DFT results

When the junction formed by CsCl-type RhAl(110) on bcc W(110) (sequence from the lowest layer up, 11:6 near-coincidence of surface cells, strains within 0.9%, 9° rotation between one crystal's close-packed rows and the next's) is calculated with r²SCAN (remark: this method missed its lab check; an idealized interface), the work of adhesion between the lower W and the upper RhAl is 3.86 J m⁻².

When the CsCl-type NiAl(110) / CsCl-type RuAl(110) junction (ordered bottom → top, strained ≤2.1%, close-packed directions in parallel) is calculated with GGA-PBEsol (remark: the same calculation in r2SCAN missed its lab check; an idealized interface), the work of adhesion Wad of the NiAl (lower)/RuAl (upper) interface is 4.59 J m⁻².

We ran RPBE on the bcc Mo(110) / 4 atomic planes of bcc Nb(110) / bcc Mo(110) junction (listed from the bottom up, strained by up to 3.1%, close-packed rows parallel) (remark: the same calculation in r2SCAN missed its lab check; an idealized interface) and found that its adhesion energy per unit area between the Nb and the upper Mo is 4.85 J m⁻².

We ran r²SCAN+rVV10 on the coincidence interface of Mo(110) with N-terminated TiN(111) (matched at 14:13 surface cells, rotated by 0.8°, TiN strained by 0.2% and -2.7%) (remark: the same calculation in r2SCAN missed its lab check; an idealized interface) and found that its thermodynamic work of adhesion is 5.50 J m⁻² and its W_sep, each face keeping its interfacial atoms is 6.01 J m⁻².

When the coincidence interface of Si-terminated CoSi2(111) with Si-terminated 3C-SiC(111) (periodic interface cell with 9:13 surface cells, 13.9° between the lattices, SiC strain 1.5% × 1.5%) is calculated with RPBE (remark: the same calculation in r2SCAN missed its lab check; an idealized interface; its electronic or magnetic state is unsure), the thermodynamic work of adhesion is 2.56 J m⁻².

We ran r²SCAN on the bcc Mo(110) / δ-Ni2Si(010) junction (listed from the bottom up, matched at 9:2 surface cells, strained by up to 2.4%, each crystal's close-packed rows turned from the last one's by 6°) (remark: this method missed its lab check; an idealized interface) and found that its work of adhesion between the lower Mo and the upper Ni2Si is 4.12 J m⁻².

We ran RPBE on the fcc Rh(111) / C2/m CuAl(010) junction (listed from the bottom up, matched at 11:1 surface cells, strained by up to 2.4%, each crystal's close-packed rows turned from the last one's by 5°) (remark: the same calculation in r2SCAN missed its lab check; an idealized interface; a lower structure may exist) and found that its work of adhesion between the lower Rh and the upper CuAl is 3.47 J m⁻².

We ran RPBE on the C40 VSi2(0001) / 4 atomic planes of hcp Ru(0001) / C40 VSi2(0001) junction (bottom-up, matched 1:3:1 in-plane cells, ≤ 2.2% lattice strain, aligned close-packed directions) (remark: the same calculation in r2SCAN missed its lab check; an idealized interface) and found that its adhesion energy Wad between the Ru film and the top VSi2 is 4.23 J m⁻².

When the MnP-type NiSi(010) / 7 atomic planes of N-terminated rock-salt TiN(111) / bcc W(110) junction (bottom-up, matched 4:15:16 in-plane cells, ≤ 4.1% lattice strain, aligned close-packed directions) is calculated with GGA-PBEsol (remark: the same calculation in r2SCAN missed its lab check; an idealized interface; a lower structure may exist), the work of adhesion (between the lower NiSi and the TiN) is 3.00 J/m² and the adhesion energy per unit area at the upper W/TiN interface is 5.75 J m⁻².

When the fcc Rh(111) / fcc Al(111) interface (ordered bottom → top, strained ≤2.6%, close-packed directions in parallel) is calculated with r²SCAN (remark: this method missed its lab check; an idealized interface; it has moments that may be an artifact), the Wa for Al over Rh is 5.13 J m⁻².

When the hcp Ru(0001) / 7 atomic planes of N-terminated rock-salt TiN(111) / fcc Rh(111) junction (listed from the bottom up, matched at 9:7:9 surface cells, strained by up to 1.4%, each crystal's close-packed rows turned from the last one's by 19° then 19°) is calculated with GGA-PBEsol (remark: the same calculation in r2SCAN missed its lab check; an idealized interface), the work of adhesion of the interface between the lower Ru and the TiN layer is 3.23 J m⁻² and the adhesion energy per unit area at the upper Rh/TiN interface is 2.55 J m⁻².

We ran vdW-DF-cx on the bcc Mo(110) / one sheet of graphene / hcp Ru(0001) junction (stacking order bottom→top, 17:24:18 surface-cell matching, strains up to 2.6%, each layer's close-packed direction rotated by 5°, then 29°, relative to the one beneath, sheet aligned by its zigzag rows) (remark: the same calculation in r2SCAN missed its lab check; an idealized interface; a layer is distorted or partly rebuilt) and found that its work of adhesion (between the lower Mo and the graphene) is 1.60 J/m² and its work of adhesion (between the graphene and the upper Ru) is 1.33 J/m².